First-principles data

1. monoclinic ordered Ga0.5Al0.25In0.25As0.25P0.75 [Cm]: PBEsol average distance from the P site to its 4 nearest neighbors 2.408 angstrom
2. cristobalite-type aluminum phosphate [I-4], on the lattice of AlAsO4: PBEsol average distance from the P site to its 4 nearest neighbors 1.533 angstrom